Formula	Space group	Functional	Pr-site bond length averaged over the 9 nearest neighbours [Å]
PrGaSe2	Pm, #6	GGA-PBEsol	3.031